Calculated properties

Li(i)^{0} in PbCdZn6Se8 (#111) (32-atom cell, from the pure elements) was studied in BEEF-vdW (remark: doubtful: it includes the strain energy of another functional's geometry), where its energy of formation equals 0.18 eV.
Within PBEsol, the (10-10) surface of Zr6ZnSb2 (P-62m) (13.2 Å film) is found to have a workfunction of 3.76 eV.
Ge(Pt)^{0} (next to 12 Pt) in Pt7Ge (#225) (32-atom cell) was studied in HSE06, where its mean density of states in a window of roughly ±0.4 eV centred on EF equals 0.636 states/eV per atom.
Within PBEsol, a (110) film of ScPtAgZn (about 9 Å thick) (remark: doubtful) is found to have a mean density of states in a window of roughly ±0.2 eV centred on EF of 0.480 states/eV per atom.